Simulation summary

crystal & system & functional & remark & zero-point correction to the activation barrier (from an intermediate) [eV] & zero-point vibrational energy correction to the TS energy, with separated reactants as the zero of energy [eV] & reaction ZPE change, ΔZPE_rxn (separated products minus separated reactants) [eV] \\
\hline
Si(111), with one H on each top Si atom & etch step (*Si)2Si(OH)2 + H2O(g) + H2O(g) → (*Si)Si(OH)3 + *SiH + H2O(g) (H2O breaking the Si-Si back bond, with a second H2O as the proton's relay; once the site has reacted with 1 H2O), 1.15 nm² cell & r2SCAN+rVV10 & other bonds change too & 0.03 & 0.16 & 0.01 \\